Simulation summary

HISS run on Zn₃Hg₂Se₂Te₃(112̄0) surface (R3m, No. 160), thickness t = 4.3 Å finished: calculated E_g = 2.79 eV
r2SCAN+rVV10 run on Ti3Co2Si3 (Cmcm) finished: calculated E_g = 0.00 eV